Simulation summary

CeSn<sub>3</sub>, (111) film, about 8 Å thick, with lanthanum in place of the outermost cerium by r²SCAN → workfunction 3.9 eV
TiTa2MoSi8 (Pmm2) by PET-MAD-S 1.6 (machine-learned potential) → modulus of rigidity (Hill average) 68.63 GPa, E<sub>VRH</sub> 178.9 GPa
In<sub>3</sub>P<sub>2</sub>Sb (I-4m2), (1 0 0)-oriented surface, 4.4 Å thick by PBE → EA 3.7 eV
Li<sub>2</sub>ZrWO<sub>6</sub> (R3), Nb<sub>W</sub>, substituted fraction x = 1/4 by PBEsol → calculated largest eigenvalue gap in the neighborhood of the Fermi level 3.103 eV, calculated energy separation between the highest filled and lowest empty states 0.000 eV